Calculated properties

[PET-OMat-S (machine-learned potential)] In2Sc5N7 (I4/mmm, #139): energy of formation = -1.30 eV/atom
[LAK] CoFe7 (Im-3m, #229): density of states within about 0.2 eV of the Fermi level = 0.710 states/eV per atom, spin polarisation near the Fermi level = -69.67 %, largest spin moment on one atom = 2.942 μB
[DFT (PBE)] CrPt3Si4 (R3) (remark: doubtful: it includes the strain energy of another functional's geometry): energy of formation = -0.38 eV/atom
[optB88-vdW] ScAlO3 (R3c) (remark: doubtful): mean electron mass = 2.87 m_e
[DFT (PBEsol)] Ga4Sb3As (P-43m, #215), uniaxial [001] strain of +2%: density of states within about 0.2 eV of the Fermi level = 0.022 states/eV per atom, energy relative to the unstrained cell = 1.934 meV/atom, uniaxial stress, positive in tension = 1.233 GPa
[PBE+U] Ni4ZnO7 (C2/c, #15): lattice constant a = 12.82 Å, lattice constant b = 9.493 Å, lattice constant c = 5.160 Å, β of the conventional cell = 109.5 °
[DFT-LDA] InGa2Al2As5 (Imm2), on the lattice of InGa2Al2Sb5: computed band gap = 0.00 eV
[r2SCAN meta-GGA] RuCoNiAl (F-43m): computed band gap = 0.00 eV
[DFT (PBE)] NaLaVO4 (I4mm): lattice constant a = 3.807 Å, lattice constant c = 12.27 Å, density = 5.169 g/cm³, mean distance to the nearest neighbour = 2.049 Å, shortest distance from O to its first shell of neighbours = 1.844 Å, longest distance from O to its first shell of neighbours = 2.336 Å
[r2SCAN meta-GGA] ZnCd2MgTe4 (Pm, #6), under 4.5 GPa: longest distance from Zn to its first shell of neighbours = 2.626 Å, change in volume = -8.507 %
[GLLB-SC] Tl3AsS3 (R3m, #160), under 0.5 GPa: hole mass (harmonic mean over directions) = 0.447 m_e
[DFT (PBEsol)] Ga2In2SSe3, 2D sheet, isotropic in-plane strain of +1.5%: mean distance to the nearest neighbour = 2.473 Å, height between the outermost atoms = 5.121 Å, shortest distance from In to its first shell of neighbours = 2.567 Å, longest distance from In to its first shell of neighbours = 2.659 Å
[vdW-DF-C09] Mo3LiSe6 (P-3m1, #164): density of states within about 0.2 eV of the Fermi level = 0.578 states/eV per atom
[DFT-LDA] TaSn2S3Se3 (P3m1): density of states within about 0.2 eV of the Fermi level = 0.250 states/eV per atom
[DFT (PBEsol)] TiW3C2N2 (P3m1), +1.6% uniaxial strain along [1-100]: volume = 10.2 Å³/atom
[WC] LaCd2SbO6 (R-3, #148): computed band gap = 1.86 eV